Simulation summary

[RPBE] Zr diffusion along the coincidence interface of Cu(001) with TiN(001), domain-matched at 13:9 surface unit cells, 33.7° twist, TiN carrying strains of 1.5% and 1.5% (remark: the same calculation in r2SCAN missed its lab check; an idealized interface): energy of the substitutional Zr above the most stable state of Zr there = 0.09 eV, energy of the pair of substitutional Zr and a vacancy on Cu sites above the most stable state of Zr there = 0.00 eV, energy of the Zr interstitial or interstitialcy above the most stable state of Zr there = 0.16 eV